Compound  Symmetry  Method  Average bond length from Si to its 8 closest atoms [Å]
Pd2SiGe  Pmc21  GGA-PBEsol  2.612